Ti₇₂C₁₈N₁₀ in amorphous form, melt-quenched, atoms at rest
functional: r²SCAN + Kubo-Greenwood on PBEsol geometries
remark: this method missed its lab check on glasses; a learned potential made the glass
residual resistivity: 214 uOhm cm

third transition state in the aqueous oxidation of the Ge-Si bond of Ge(OH)3-SiH3 (a cluster model of SiGe) by H2O2 with NH3, 3 further explicit waters, etchant at 1 mol/L, its parts already together, multistep oxidation; at this point: Ge-O forms, O-O breaks and 2 H transfers
functional: ωB97M-V/SMD//B3LYP-D4
Ge(central)–Si(leaving) Wiberg index: 0.24
IAO atomic charge at the Ge centre: 1.03 e
q_IAO(leaving Si): 0.89 e
Ge-O Wiberg bond order (forming bond): 0.24

monoclinic zirconium(IV) oxide (space group P2₁/c), technetium at the zirconium position, net spin 1 μB at charge -2 and 2 μB at charge -3
functional: HSE06
remark: the spin is unsure; a lower electronic state was found; one charge is never the lowest (negative U); one vibration describes it poorly; such barriers missed their lab check, and real ones can be far lower
ΔEb for electron capture, q = -2 (classical, from potential energy curves along the configuration coordinate): 0.81 eV

bare 4H-SiC(11-20), Cl atom (bonded to Hf; Cl-Hf 2.32 Å) of intact adsorbed HfCl4, coverage 0.93 per nm²
functional: r²SCAN+rVV10
vertical distance above the highest heavy atom of the adsorbate-free surface: 2.8 Å